Calculated properties

[r2SCAN+rVV10] Ba3Cr2S6 (R-3c), substitutional As impurity at the S site (As_S), 1-in-24 replacement (remark: not the ground state): substitution energy = 2.49 eV
[DFT (PBEsol)] Ca2Cu4AlGe3 (C222), substitutional Fe impurity at the Cu site (Fe_Cu) (site 2 of 3), 1-in-12 replacement: substitution energy = 0.23 eV
[r2SCAN meta-GGA] Ba2Ag2NiO2Se2 (I4/mmm), substitutional S impurity at the Se site (S_Se), 1-in-8 replacement (remark: doubtful: the cells may be in different spin or electronic states, so their differences needn't come from the stated change): substitution energy = -0.20 eV
[PET-OMAD-S (machine-learned potential)] HfNiAl5 (P4/mmm), substitutional Ti impurity at the Hf site (Ti_Hf), 1-in-4 replacement: substitution energy = 0.03 eV
[PET-MAD-S 1.6 (machine-learned potential)] GeBi4Te7 (P-3m1), substitutional Cd impurity at the Bi site (Cd_Bi) (site 2 of 2), 1-in-12 replacement (remark: doubtful: it includes the strain energy of another functional's geometry): substitution energy = -0.12 eV
[optB88-vdW] MgCd5Se2Te4 (P3m1), substitutional Sb impurity at the Te site (Sb_Te) (site 3 of 4), 1-in-12 replacement (remark: doubtful: it includes the strain energy of another functional's geometry): substitution energy = 2.06 eV
[r2SCAN meta-GGA] nickel (Ni) (Fm-3m), substitutional Sc dopant (Sc_Ni), 1-in-27 replacement: substitution energy = -0.74 eV
[MACE-MPA-0 (machine-learned potential)] Mg2SeI2, substitutional Te impurity at the Se site (Te_Se) in a sheet, 1-in-7 replacement: substitution energy = 0.81 eV
[optPBE-vdW] Ti2Ag (I4/mmm), substitutional Y impurity at the Ag site (Y_Ag), 1-in-9 replacement: substitution energy = 1.15 eV
[MACE-MPA-0 (machine-learned potential)] Co4Pt5 (I4/mmm), substitutional Fe impurity at the Pt site (Fe_Pt) (next to 8 Co and 4 Pt), 1-in-15 replacement: substitution energy = -0.45 eV
[optB88-vdW] TiNb2Si2 (P4/mbm), substitutional Ge impurity at the Si site (Ge_Si), 1-in-12 replacement (remark: doubtful: it includes the strain energy of another functional's geometry): substitution energy = 0.51 eV
[DFT (PBEsol)] inverse Heusler Mn2CoGa, substitutional Ru impurity at the Co site (Ru_Co), 1-in-8 replacement (remark: doubtful): substitution energy = 0.21 eV
[DFT-LDA] FeAl6Si2 (P-62m), substitutional Ga impurity at the Si site (Ga_Si), 1-in-6 replacement (remark: doubtful: it includes the strain energy of another functional's geometry): substitution energy = 0.03 eV
[r2SCAN+SOC] BaCa3Ir (R-3m), substitutional K impurity at the Ba site (K_Ba), 1-in-7 replacement (remark: doubtful: it includes the strain energy of another functional's geometry): substitution energy = 0.27 eV
[AM05] Ti3Ni4 (R-3), substitutional Rh impurity at the Ni site (Rh_Ni) (14-fold site), 1-in-16 replacement (remark: doubtful: it includes the strain energy of another functional's geometry): substitution energy = -0.90 eV
[SOGGA11] Ag2CO3 (P21/m), Co substituting for C, 1 in 6 (remark: doubtful: it includes the strain energy of another functional's geometry): substitution energy = 3.09 eV
[TM] Ni2AuIn2 (P4/mbm), substitutional Hg impurity at the In site (Hg_In), 1-in-12 replacement (remark: doubtful: it includes the strain energy of another functional's geometry): substitution energy = 0.80 eV
[PET-OMat-S (machine-learned potential)] Hf2Pt9Zn (P4/mmm), substitutional Cu impurity at the Pt site (Cu_Pt) (site 2 of 4), 1-in-18 replacement: substitution energy = 0.83 eV
[DFT (PBEsol)] Ca2RhNi3Sb4 (C222), substitutional Fe impurity at the Ni site (Fe_Ni) (4-fold site), 1-in-9 replacement: substitution energy = 0.54 eV
[vdW-DF-C09] Hf2ZrIr9 (P4/mmm), substitutional Ta impurity at the Hf site (Ta_Hf), 1-in-4 replacement (remark: doubtful: it includes the strain energy of another functional's geometry): substitution energy = 0.30 eV
[MACE-MPA-0 (machine-learned potential)] RhCoZnGa (F-43m), Pb substituting for Ga, 1 in 8: substitution energy = 2.10 eV
[DFT (PBEsol)] indium digermanate (In2Ge2O7) (Fd-3m), substitutional Ru impurity at the Ge site (Ru_Ge), 1-in-8 replacement: substitution energy = 2.66 eV
[PET-OMat-S (machine-learned potential)] CrIr3 (Pm-3m), substitutional Si impurity at the Cr site (Si_Cr), 1-in-8 replacement: substitution energy = 0.10 eV
[r2SCAN+D3(BJ)] SrY2O4 (Cmcm), Na substituting for Sr, 1 in 4 (remark: doubtful: it includes the strain energy of another functional's geometry): substitution energy = 4.96 eV
[BEEF-vdW] SrNbNO2 (P4mm), Y substituting for Sr, 1 in 8: substitution energy = -0.04 eV
[SG4] GeSi5C5Sn (Pm), P substituting for Sn, 1 in 4 (remark: doubtful: it includes the strain energy of another functional's geometry): substitution energy = -0.97 eV
[r2SCAN meta-GGA] Cu2CdSiSe4 (Pmn21), As substituting for Cu, 1 in 8: substitution energy = 2.35 eV
[MACE-MPA-0+D3(BJ) (machine-learned potential)] KCdCO3F (P-6c2), Cl substituting for O, 1 in 18: substitution energy = 2.13 eV
[OFR2] α-tungsten monocarbide, substitutional In impurity at the W site (In_W), 1-in-18 replacement (remark: doubtful: it includes the strain energy of another functional's geometry): substitution energy = 5.51 eV
[HSE06 hybrid DFT] HfTi3Nb2N6 (P4/mmm), Na substituting for Hf, 1 in 4 (remark: doubtful: it includes the strain energy of another functional's geometry): substitution energy = 1.98 eV
[DFT (PBEsol)] Ag2CdGeS4 (Pna21), substitutional Au impurity at the Cd site (Au_Cd), 1-in-4 replacement: substitution energy = 1.82 eV
[DFT-LDA] 2H-tungsten(IV) selenide, substitutional Li impurity at the W site (Li_W), 1-in-18 replacement (remark: doubtful: it includes the strain energy of another functional's geometry): substitution energy = 2.93 eV